Calculated properties

When Si-doped monoclinic HfO$_2$ (P21/c) with 6.25% of cation sites substituted (coherent with the (001) plane of the polar phase at -2% biaxial strain, in its own most stable orientation, one SQS supercell (Hf$_{30}$Si$_2$O$_{64}$)) is calculated with GGA-PBEsol (remark: not checked against measurements), the shortest edge of the pseudocubic cell is 4.888 Å, the middle edge of the pseudocubic cell is 5.159 Å and the longest edge of the pseudocubic cell is 5.316 Å.

We ran r2SCAN+rVV10 on 3-layer MoSe$_2$ with AbA BcB CaC stacking (stacking listed bottom to top, anions in uppercase, symmetric dual-gate doping, electronic temperature 300 K, fixed atomic positions) (remark: not checked against measurements) and found that its share of the carriers on layer 1 from the bottom with 1×10¹³ electrons per cm² is 0.40, its share of the carriers on layer 2 from the bottom with 1×10¹³ electrons per cm² is 0.41, its share of the carriers on layer 3 from the bottom with 1×10¹³ electrons per cm² is 0.18, its share of the carriers on layer 1 from the bottom with 3×10¹³ electrons per cm² is 0.40, its share of the carriers on layer 2 from the bottom with 3×10¹³ electrons per cm² is 0.35 and its share of the carriers on layer 3 from the bottom with 3×10¹³ electrons per cm² is 0.25.

We ran LDA on P42/nmc Hf$_{0.5}$Zr$_{0.5}$O$_2$ containing 6.25 cation% Y, compensating O vacancies on 1.56% and further uncompensated O vacancies on 3.12% of the O sites (zero stress, one Hf$_{15}$Zr$_{15}$Y$_2$O$_{61}$ special quasirandom structure (SQS)) (remark: not checked against measurements) and found that its calculated band gap (counting any defect levels) is 0.94 eV.

We ran RPBE ΔSCF on r2SCAN+rVV10 geometries on an N atom (in C9H24HfN3; bonded to 2 C and Hf) of the adsorbed product of the step Hf(NEtMe)4 → Hf(NEtMe)3* + NEtMe* on clean TiN(100) (surface concentration Γ = 0.86 nm⁻²) (remark: its lab check passed, but had no case like this; the product may have lower forms; the hole is probably overscreened in this small cell) and found that its core-level N 1s binding energy (from the Fermi level, calibrated to one measured line) is 399.04 eV and its core-level N 1s binding-energy shift (relative to the substrate's own line) is 1.82 eV.

We ran HSE06 (partly with r2SCAN force constants) + T-matrix and Boltzmann transport on a substitutional As impurity (As$_{\mathrm{Ge}}$) in Ge (1×10²⁰ cm⁻³ of defects in the +1 charge state, neglecting phonon-carrier scattering) (remark: the same calculation in r2SCAN missed its lab check on dopants that give free carriers) and found that its reduction of the lattice thermal conductivity at 300 K is 4.0 % and its added thermal resistivity at 300 K is 0.63 m K/kW.

When one He atom in glassy GeS$_2$ (TS geometry at one supercell's bottleneck, ringed by 9 Ge and 9 S atoms and centred 2.38 Å from the nearest atom of the empty host, with a closest He–S contact of 2.76 Å) is calculated with r2SCAN+rVV10 (remark: a learned potential made the glass), the Bader charge of He is -0.03 e, the largest displacement of an atom of the glass is 0.39 Å and the strain energy of the glass is 0.11 eV.

When the TaCl$_4$(CO) + Cl⁺ + 2e⁻ channel in the electron ionization of gas-phase TaCl$_5$(CO) is calculated with PBE0-D3(BJ)//ωB97X-D3(BJ) (remark: not checked against measurements), the thermochemical threshold energy at 0 K is 16.38 eV.

When a near-interface Ge dangling bond backed by three Ge, GeO$_2$ on Ge(001) (1.5 Å into the Ge from interface 2, total charge 0, reaction: Ge• + HF → Ge-F + H) is calculated with r2SCAN+rVV10 (remark: one path at one site in one model; the released atom ends up bonded, not free; more than one step, with one saddle converged; the reactants have a lower arrangement; not checked against measurements), the forward barrier is 1.16 eV.

We ran r²SCAN on a Zn atom (bonded to 5 O; to 4 O without the defect; 2.63 Å from the defect) at interstitial H (charge +1; as a hydroxyl; nearest metals Ga at 2.5 Å, Zn at 2.5 Å, Zn at 2.5 Å, Zn at 2.6 Å and Zn at 2.9 Å) in amorphous In-Ga-Zn oxide (In:Ga:Zn = 1:1:4) (remark: not checked against measurements; a learned potential made the glass; without the cell's charged background, about 0.2 eV higher per unit of positive charge; with the core hole its sign may differ) and found that its initial-state Zn 1s binding-energy shift (relative to its element's mean in the defect-free film) is -0.09 eV and its initial-state Zn 1s binding-energy shift (relative to the same atom without the defect) is 0.12 eV.

When tetragonal (P42/nmc) ZrO2 with Ce on 9.38% of the cation sites (stress-free, one quasi-random Zr29Ce3O64 cell) is calculated with HSE06 on r2SCAN+rVV10 geometries (remark: not checked against measurements), the highest filled level relative to the polar Pca21 phase's (aligned at the anions) is -0.20 eV and the lowest empty level relative to the polar Pca21 phase's (aligned at the anions) is 0.02 eV.

When TS3 for Ge–O bond cleavage in Ge(OH)$_3$-OGe(OH)$_3$ (GeO$_2$ cluster model) by aqueous HF$_2$⁻ (3 further explicit waters, etchant at 1 mol/L, associative path; at this point: Ge-O breaks) is calculated with B3LYP-D4/C-PCM, the Ge-O distance (bond to the leaving group) is 2.912 Å and the magnitude of the imaginary frequency is 52 cm-1.

When an O atom (bonded to 1 Ga and 2 Zn at 1.80 to 1.94 Å) in non-crystalline In–Ga–Zn oxide with [In]:[Ga]:[Zn] = 2:1:2 (quenched sample no. 4, free of defects) is calculated with r²SCAN (remark: such values missed their lab check; a learned potential made the glass; the sign means little, as η is near 1), the quadrupole coupling C_Q of ¹⁷O is 4.88 MHz and the field-gradient asymmetry η is 0.93.

We ran r²SCAN on the Al-F complex (substitutional Al and off-center substitutional F on two Mo sites) in Mo (Im$\bar{3}$m, cubic) (108-site cell, d$_{pair}$ = 3.77 Å, site-to-site distance 4.46 Å, 2 host neighbors in common, CN(F–Mo) = 5) and found that its shortest F-Mo distance is 2.20 Å and its displacement of F off the lattice site is 1.04 Å.

When an O atom (neighbours In at 2.11 Å (which has 5 O), In at 2.12 Å (6 O), In at 2.14 Å (6 O); 2.59 Å from the defect) at interstitial H (charge -1; as H on metal; nearest metals Zn at 1.8 Å, In at 2.0 Å, In at 2.1 Å, Zn at 3.2 Å and In at 3.3 Å) in non-crystalline In–Ga–Zn oxide with [In]:[Ga]:[Zn] = 10:1:1 is calculated with r²SCAN (remark: such values missed their lab check; a learned potential made the glass; usually not the lowest form at this charge), the quadrupole coupling C_Q of ¹⁷O is 3.09 MHz and the field-gradient asymmetry η is 0.71.

When interstitial H near the a-HfO$_2$/a-SiO$_2$ interface (site in a-SiO$_2$ at 0.8 Å from interface no. 1, bound to 1 O in the +1 state and to 1 Hf in the -1 state) is calculated with HSE (remark: one site in one model; a metastable level; includes a wider rearrangement of the stack; the H stays a proton, with its electrons on the stack's own atoms; not converged with the cell's size; this method missed its lab check; includes rebonding), the vertical level above valence band of amorphous HfO2 (charge -1 to 0) is 0.03 eV, the relaxation energy after the vertical transition (charge -1 to 0) is 2.42 eV and the mass-weighted displacement ΔQ between the charge states (0/-1) is 27.4 amu^½ Å.

We ran r2SCAN+rVV10 on antipolar orthorhombic (Pbca) HfO2 with Ta on 6.25% of the cation sites and N on 3.12% of the anion sites (stress-free, one quasi-random Hf30Ta2O62N2 cell) and found that its volume per cation site is 32.78 Å³.